DFT results

Calculations on BiCuOS (No. 129) with MACE-MPA-0 (machine-learned potential) yield a formation energy from the elements of -0.76 eV atom⁻¹.
Calculations on ScZrRuAu intermetallic (No. 99) (on the lattice of ScZrRuRh) with r²SCAN yield a ρλ along the c-axis of 8.945 10⁻¹⁶ Ω m².
Calculations on MgAl2Se4 (Cccm) with TPSS yield an electron effective mass of 0.19 m_e.
Calculations on Ge3SeS5 (No. 156) with HSE06+D3(BJ) yield a calculated band gap of 0.64 eV.
With vdW-DF-C09, we obtain for Fe2Ni4MgHgN2 (No. 139) a density of states within about 0.4 eV of the Fermi energy of 0.874 states/eV per atom, a DOS spin polarization near E_F of -27.12 % and a largest single-site spin moment (m_max) of 2.099 Bohr magnetons.
Calculations on HfTi3Zn2 intermetallic (No. 164) with DFT-LDA yield a calculated band gap of 0.00 eV.
With PET-OMat-S (machine-learned potential), we obtain for AlZn3 intermetallic (No. 166) (remark: without LO-TO splitting) an ω_max(Γ) of 261 1/cm.
Calculations on ZrOSe (No. 129) with LAK yield an average volume per atom of 15.5 Å³/atom.
Calculations on ScAgSe2 (scandium silver selenide) (No. 113) with GGA-PBEsol (remark: without LO-TO splitting) yield an ω_max(Γ) of 222 1/cm.
Calculations on Sr2Au3Sn intermetallic (No. 166) with HSE yield a calculated band gap of 0.00 eV.
Calculations on Rb2InBiI6 (rubidium indium bismuth iodide) (No. 148) with GGA-PBEsol yield an average volume per atom of 46.4 Å³/atom.
With r²SCAN, we obtain for Cu2CdSnS2Te2 (No. 42) a lowest zone-centre optic mode frequency (negative when imaginary) of 47.37 1/cm.